Calculated properties

## bare Ir(111), surface Ir atom (bonded to 9 Ir, and to O of the adsorbate; level with the adsorbate-free surface's top heavy atom; one of 2 alike) beside intact adsorbed W(CO)6, coverage 0.98 per nm²
r2SCAN+rVV10 results
remark: at best metastable, as a reacted form is lower
smallest bond length d(Ir–Ir): 2.64 angstrom
maximum Ir–Ir bond length: 2.80 angstrom
d(Ir–O_ads): 2.22 angstrom